DFT results

Compound	Space group	System	Theory	Remark	Result
one chlorine atom introduced into the amorphous Ti42Si8N50 structure	-	in one cell, at the most stable site, with nearby atoms Ti 2.45, Ti 2.50, Ti 2.56, Ti 2.60, N 2.78, Si 2.81 Å away, without zero-point energy	RPBE on rescaled r2SCAN geometries	not checked against measurements; a most stable site has a host atom moved to another place, and a lower one may have been missed; a learned potential made the glass	solution energy at the most stable site (per atom, from Cl2 gas) -1.09 eV
V_O defect in the vicinity of the interface between Al2O3 and the As-terminated (001) surface of In0.5Ga0.5As	-	5.2 Å into the amorphous Al2O3 from interface 2, the lower As-terminated (001) face of In0.5Ga0.5As against Al2O3, at a site bonded to 3 Al	HISS	one site in one model; shallow levels aren't counted	stable charge across the gap of In0.5Ga0.5As 0.00 e
deposition of solid Pt from gaseous PtF6 and SiH4 by PtF6 + 3 SiH4 → Pt + 3 SiF2 + 6 H2, with all other species gaseous	-	-	r2SCAN+rVV10//rev-vdW-DF2	this method missed its lab check, putting depositions too far uphill	electronic reaction energy -11.35 eV; reaction free energy with each gas at 1 bar (200 °C) -14.81 eV; reaction free energy with each gas at 1 bar (300 °C) -15.47 eV; reaction free energy with each gas at 1 bar (400 °C) -16.14 eV
the reaction HI* → H* + I* on Rh(111) precovered with 1.9 (EtCp) per nm²	-	1.57 nm² cell	optB88-vdW//rev-vdW-DF2	the same calculation in rev-vdW-DF2 missed its lab check on clean surfaces' barriers; the saddle is mainly another motion than the bond's breaking	activation barrier from the adsorbed reactant 0.08 eV; reverse activation barrier from the separately adsorbed products 2.10 eV
monoclinic HfO2(-111) with a hydroxylated surface: terminal OH 2.3 nm⁻², bridging OH 2.3 nm⁻², H2O 2.3 nm⁻²	-	reaction O-H* + SiH3(NiPr2) → O-SiH3* + HNiPr2 (first ligand exchange), 1.31 nm² supercell	ωB97M-V//r2SCAN+rVV10	r2SCAN+rVV10 missed its lab check on barriers; a higher saddle may lie on the way	activation barrier (from the adsorbed state) 0.44 eV; transition-state energy (relative to the separated reactants) -0.35 eV
the reaction Zr(cyclo[C(CH2)CHCHCHCH])* → Zr* + cyclo[C(CH2)CHCHCHCH]* on Al-terminated D023-ZrAl3(110)	-	-	rev-vdW-DF2	this method missed its lab check; a much lower path may exist	activation barrier from the adsorbed reactant 2.56 eV
bixbyite In2O3	Ia-3	Rh replacing In (Rh_{In}), charge +1, spin 1/2, on the In site with 6 O at a mean 2.18 Å, about Ci symmetry, nucleus: O with 1 Rh at 1.99 Å and 3 In at 2.22 to 2.29 Å, 1.99 Å from the atom with the most spin, mean of 2 alike	DFT-HSE06	-	net p spin on the atom (in its PAW sphere) 0.046 electrons
Ga-Zn-O in the amorphous phase (Ga:Zn at. ratio 2:1)	-	Ga atom (bonded to 4 O; 3.20 Å from the defect) at an O vacancy (charge 0; the missing O was bonded to 2 Ga and 1 Zn; nearest metals Ga at 1.5 Å, Ga at 1.6 Å, Zn at 2.4 Å, Zn at 3.1 Å and Ga at 3.2 Å)	DFT-r2SCAN	such values missed their lab check; a learned potential made the glass	quadrupole coupling C_Q of ⁷¹Ga 19.0 MHz; field-gradient asymmetry η 0.25
initially bare ZrN(100), after replacing 9.5 N per nm² by O	-	0.84 nm² cell	r2SCAN+rVV10	from a provisional projection	mean ICOHP of the intact back bonds to N before the modification (surface Zr bonded to 3 O of the added atoms) -4.11 eV; mean ICOHP of the intact back bonds to N after the modification (surface Zr bonded to 3 O of the added atoms) -2.99 eV
H interstitial in an amorphous In-Zn mixed oxide (In:Zn = 1:5 by moles of metal)	-	averaged across sites	HSE06 (relaxed in HSE06)	a learned potential made the glass; not checked against measurements; some of its traps are shallow in r2SCAN, and may ionise in a larger cell	energy as a hydroxyl beside two trapped electrons less that as a hydride (charge -1) -0.17 eV
gaseous MnCp(CO)2(N2)	-	name: dicarbonyl(cyclopentadienyl)(dinitrogen)manganese	ωB97X-D3(BJ)	-	Cp-Mn-N angle 123 degrees
the reactant complex of the gas-phase oxidative addition MoI4 + Si2H6 → Mo(SiH3)2I4	-	triplet	ωB97X-D3(BJ)	-	entropy at 298 K and 1 bar relative to the separated reactants -124.4 J/(mol K); total Hirshfeld charge on the first reactant's atoms 0.10 e; net spin population on the first reactant's atoms 1.99
defect-free freestanding 1H-MoS2 monolayer with one Br atom on it	-	at the top of the permeation barrier	HSE06-D3(BJ) on r2SCAN+rVV10 geometries	bonds of the sheet break open; new bonds form within the sheet; the top may be in a higher spin state	net spin moment 1 μB; size of the largest atomic moment that opposes the main one (in its PAW sphere) 0.61 μB; size of the largest atomic moment (in its PAW sphere) 0.62 μB; calculated gap between the filled and empty levels at Γ (in a periodic sheet of 81 atoms) 0.80 eV
a-InGaZnO (In:Ga:Zn = 3:1:1)	-	Ga atom (bonded to 5 O; to 6 O without the defect; 2.26 Å from the defect) at an O vacancy (charge 0; the missing O was bonded to 1 In and 2 Ga; nearest metals In at 1.4 Å, Ga at 1.8 Å, Ga at 2.3 Å, In at 3.5 Å and In at 3.5 Å)	LAK on r2SCAN geometries	such values missed their lab check; a learned potential made the glass; it may ionize in a larger cell	quadrupole coupling C_Q of ⁷¹Ga 19.2 MHz
rutile SnO2	P42/mnm	N on O's site next to N on O's site, charge 0, spin 1, about C2h symmetry, nucleus: Sn with 5 O at 2.04 to 2.08 Å and 1 N at 2.11 Å, 2.11 Å from the atom with the most spin, mean of 4 alike	DFT-HSE06	the isotropic part lacks core polarization	isotropic ¹¹⁹Sn hyperfine coupling a 176 MHz; axial ¹¹⁹Sn hyperfine coupling b (A∥ = a + 2b) 4.97 MHz
C on Si's site with added H near the interface of nitrided SiO2 on 4H-SiC(11-20)	-	site 6.8 Å into 4H-SiC from slab interface 1	DFT-HSE06	one site in one model; the passivant doesn't stay bonded at the defect; not checked against measurements	binding energy (positive if bound) relative to interstitial H 6.8 Å into the 4H-SiC (Fermi level at the VBM of 4H-SiC) 1.35 eV; binding energy (positive if bound) relative to interstitial H 6.8 Å into the 4H-SiC (Fermi level at mid-gap of 4H-SiC) 1.42 eV